DFT results

DFT (PBEsol) run on Pt5Co3 (space group Cmmm), ferromagnetic finished: mean atomic volume = 13 Å3/atom
PET-OMat-S (machine-learned potential) run on Zn2SSe (space group Cm), ordered, space group Cm, 61% unlike pairs finished: mean atomic volume = 22 Å3/atom
WC run on O3-sodium cobalt oxide, uniaxial ε_[1-100] = +1%, ε⊥ = 0 finished: computed minimum direct band gap = 0.817 eV
DFT (r2SCAN) run on ZnMgSSe (space group R3m) finished: unit-cell edge length a = 4.002 Å, lattice parameter c = 39.38 Å, density = 3.662 g/cm³, average nearest-neighbor distance ⟨dNN⟩ = 2.417 Å
MACE-MPA-0 (machine-learned potential) run on Cd4La3 (space group Immm) finished: bulk modulus B0 = 35 GPa
r²SCANh run on FeGa2BiO6 (space group R3) (remark: not the ground state) finished: computed bandgap energy = 2.4 eV
DFT (r2SCAN) run on HfN (space group P63/mmc), started as P63/mmc finished: ΔEf = -1.9 eV/atom; vs measured: HfN (B1, Fm-3m): formation enthalpy -88.2 kcal/mol (298 K)
DFT (PBEsol) run on CsSrBr3 (space group P4/mbm) finished: strong-absorption edge at α = 10 × 10⁴ cm⁻¹ = 5.308 eV, power reflection coefficient at 589 nm = 8.952 %, refractive index at 589 nm = 1.854, extinction coefficient k at 589 nm = 0.000, refractive index at 193 nm = 2.208, extinction coefficient k at 193 nm = 1.269